DFT results

Calculations on the recoil ejection of MoCl2 from the surface of Cl-modified Mo(110) (7.2 Cl nm⁻² added to the bare surface) (MoCl2 kicked as a unit along the outward surface normal, shared ligands included, bound by 10 Mo-Mo and 4 Cl-Mo bonds, Mo 1.90 Å below the topmost atom, 0.84 nm² supercell, T = 0 K, one 9.827 eV recoil trajectory) with r²SCAN molecular dynamics yield a maximum retarding force on the recoiling MoCl2 fragment of 4.79 eV/Å, a Δz of MoCl2 at F_max of 1.01 Å, an off-normal angle of the MoCl2 trajectory as it gets clear of the surface of 34 deg, a parallel kinetic energy E∥ of MoCl2 on clearing the surface of 0.16 eV, an internal (rotational + vibrational) kinetic energy of the ejected MoCl2 as it comes clear of 0.14 eV and a slab KE as the MoCl2 fragment clears the surface of 0.70 eV.